## B2CaHfO6 (space group R-3c), -1.2% biaxial strain in the (0001) plane
r²SCAN results
remark: without LO-TO splitting
highest-frequency Γ mode without LO–TO splitting: 1267 cm^-1

## Mg2Zn3S4Te (space group R3m), +1.5% biaxial strain in the (0001) plane
SevenNet-0 (machine-learned potential) results
remark: without LO-TO splitting
highest-frequency Γ mode without LO–TO splitting: 367 cm^-1

## ordered CaS0.75Se0.25 (space group P4/mmm), at 1 GPa
GGA-PBEsol results
remark: without LO-TO splitting
highest-frequency Γ mode without LO–TO splitting: 283 cm^-1

## TiSnO4 (space group I-4m2)
r²SCAN results
remark: without LO-TO splitting
highest-frequency Γ mode without LO–TO splitting: 783 cm^-1

## SrZrN2 (space group R-3m)
r²SCAN results
remark: without LO-TO splitting
highest-frequency Γ mode without LO–TO splitting: 598 cm^-1

## ordered HfPtZn0.5Hg0.5 (space group C2/m)
SevenNet-l3i5 (machine-learned potential) results
remark: without LO-TO splitting
highest-frequency Γ mode without LO–TO splitting: 205 cm^-1

## ordered Si0.5Sn0.5 (space group P63mc)
r²SCAN results
remark: without LO-TO splitting
highest-frequency Γ mode without LO–TO splitting: 351 cm^-1

## AlNi6Zr (space group P4/mmm), at 4 GPa
EAM (force field) results
remark: without LO-TO splitting
highest-frequency Γ mode without LO–TO splitting: 342 cm^-1

## AlB2-type B2Hf (space group P6/mmm), +3% uniaxial strain along [11-20], other dimensions held
PET-OMAD-S (machine-learned potential) results
remark: without LO-TO splitting
highest-frequency Γ mode without LO–TO splitting: 746 cm^-1

## CsCl-type RhIn (space group Pm-3m), +1.6% biaxial strain in the (110) plane, other dimensions held
r²SCAN results
remark: without LO-TO splitting
highest-frequency Γ mode without LO–TO splitting: 168 cm^-1

## Pt8W (space group I4/mmm)
HSE results
remark: without LO-TO splitting
highest-frequency Γ mode without LO–TO splitting: 188 cm^-1

## Bi2PdSn (space group Cmmm)
PET-OMat-S (machine-learned potential) results
remark: without LO-TO splitting
highest-frequency Γ mode without LO–TO splitting: 152 cm^-1